Simulation summary

When monoclinic NaGaCr₂O₈ (No. 12) is calculated with HSE06 hybrid DFT, the shortest distance from Ga to its first shell of neighbours is 1.969 Å and the longest distance from Ga to its first shell of neighbours is 1.975 Å.
When monoclinic Ru₂PdNiSiGe₃ (No. 8) is calculated with PET-OMat-S (machine-learned potential), the volume is 14.7 Å³/atom.
We ran SevenNet-l3i5 (machine-learned potential) on monoclinic Ga₂Al₃N₅ (No. 12) and found that its bulk modulus is 241 GPa.
When rhombohedral Cd₃HgZnS₅ (No. 160) is calculated with DFT (PBEsol), the formation energy is -0.55 eV/atom.